Calculated properties

At the WC level, CoRhAs2P2 (Pc) (remark: doubtful) shows a hole mass (harmonic mean over directions) of 0.626 m_e.
At the DFT (LDA) level, AuKC$_{2}$ (P4/mmm, #123) shows a calculated band gap of 1.71 eV.
According to DFT-HSE06, a La$_{Mg}$ center in Zn$_{2}$Cd$_{3}$MgO$_{6}$ (Pm, #6) (1 out of 4) has a substitution energy of -1.86 eV.
According to DFT-PBEsol, a B$_{C}$ center (next to 3 Mo and 3 Zr) in MoTiZr$_{2}$C$_{4}$ (R3m, #160) (1 out of 16) has a substitution energy of 0.06 eV.
According to DFT-HSE06, Na9Ag3Sb4O16 (P2) has a hole mass (harmonic mean over directions) of 2.085 m_e.
At the MACE-MPA-0 (machine-learned potential) level, a (100)-oriented SnIn$_{2}$Rh$_{2}$ surface (P4/mbm, #127) (10.6 Å slab) shows a surface energy of 0.81 J/m2.
At the r2SCAN+rVV10 level, a neutral K-on-La antisite in KLaFe2O6 (P4/mmm) (40-atom cell) (remark: doubtful) shows a net spin moment of the cell of 30.2 μB.
According to DFT-PBEsol, a (001)-oriented orthorhombic Pt$_{3}$Si surface (11.0 Å slab) has a work function of 5.06 eV.
According to DFT-r2SCAN, Co$_{2}$Mn$_{5}$ (C2/c, #15) (remark: without LO-TO splitting) has a highest zone-center phonon frequency of 325 cm-1.
According to MACE-MPA-0 (machine-learned potential), Al$_{5}$Ir$_{4}$Ti (P4/mmm, #123) (remark: without LO-TO splitting) has a highest zone-center phonon frequency of 383 cm-1.
According to DFT-r2SCAN, a V$_{Al}^{0}$ center (site 2 of 3) in Al$_{5}$Rh$_{4}$Ir (P4/mmm, #123) (40 atoms per supercell) has a mean outward shift of the defect site's first shell of neighbours of -0.020 Å and a largest shift of a host atom of 0.117 Å.
According to DFT-PBEsol, AuPd$_{3}$Fe$_{2}$ (P4/mmm, #123) has a lowest optical phonon at the zone centre (negative if imaginary) of 66.05 cm⁻¹.
At the DFT (LDA) level, a (10$\bar{1}$0) thin film of In$_{5}$NiY$_{3}$ (thickness t ≈ 13 Å (ordered-cell indices), Tl substitution at the outermost In sites) shows a density of states within about 0.2 eV of the Fermi level of 0.555 states/eV per atom.
At the r2SCAN+rVV10 level, a (11$\bar{2}$0)-oriented NiTi$_{3}$S$_{6}$ surface (R$\bar{3}$, #148) (8.6 Å slab) shows a density of states within about 0.2 eV of the Fermi level of 0.378 states/eV per atom.
At the PET-OMat-S+D3(BJ) (machine-learned potential) level, Zn$_{2}$HgMgSe$_{4}$ (I$\bar{4}$2m, #121) shows a formation energy of -0.66 eV/atom.
At the vdW-DF-cx level, an O$_{i}^{0}$ center in CuBaO$_{2}$ (P3$_{1}$21, #152) (36 atoms per supercell) shows a density of states within about 0.4 eV of the Fermi level of 0.482 states/eV per atom.
According to DFT-PBEsol, a Pd$_{Ni}$ center (next to 4 Fe, 5 Ni and 3 Pt) in Ni$_{4}$Pt$_{3}$Co$_{2}$Fe$_{3}$ (Pm, #6) (1 out of 8) has a substitution energy of 0.07 eV.
According to TPSS, a V$_{Sn}^{0}$ center (site 5 of 5) in Sn$_{5}$AgAu$_{6}$ (Pm, #6) (24-atom supercell, elemental reference states) (remark: doubtful: it includes the strain energy of another functional's geometry) has a formation energy of 1.53 eV.
At the PBEsol+D3 level, a (100)-oriented Al$_{4}$Ca surface (I4/mmm, #139) (10.7 Å slab) shows a density of states within about 0.2 eV of the Fermi level of 0.350 states/eV per atom.
According to DFT-PBEsol, a (001)-oriented NaCl surface (5.6 Å slab) has an electron affinity of 1.72 eV. Experiment gives NaCl (rock salt, Fm-3m) an electron affinity of 0.5 eV (single crystal, from lowering of Na work function at Na colloids in NaCl, photoconductivity versus photoemission threshold).
At the optPBE-vdW level, a 2D slab of LuOBr shows an ionization energy of 7.26 eV.
According to DFT-r2SCAN, an Al$_{In}$ center (site 6 of 6) in GaIn$_{6}$As$_{7}$ (Cm, #8) (1 out of 18) has a lattice constant a of 7.382 Å, a lattice constant b of 4.261 Å, a lattice constant c of 24.48 Å, a mean distance from the doped site to its 4 nearest neighbours of 2.479 Å and a change in volume per atom of -1.159 %.
At the HSE06+D3(BJ) level, Hf2Ti2Se5Te3 (Pm) shows a calculated band gap of 0.00 eV.
According to mBEEF, a V$_{Ta}^{0}$ center (13-fold site) in a sheet of Ta$_{2}$Se (Se-rich case, periodic cell with 54 atoms) (remark: doubtful: it includes the strain energy of another functional's geometry) has a formation energy of -0.03 eV.